DFT results

formula  system  functional  remark  lattice const. [Å]  thickness between the outermost atomic planes [Å]  2D electric polarization along the upward surface normal [pC/m]  electrostatic potential difference (top vacuum minus bottom vacuum) [V]
a CuInP2S6-type monolayer of AgInP2Se6  relaxed from a polar start, dipole pointing down  DFT (LDA)  not checked against measurements  6.376  3.48  -0.040  -0.004
one-layer AgSbP2Se6 sheet adopting the CuInP2S6 structure  relaxed from a polar start, dipole down  DFT (LDA)  not checked against measurements  6.476  3.45  2.38  0.268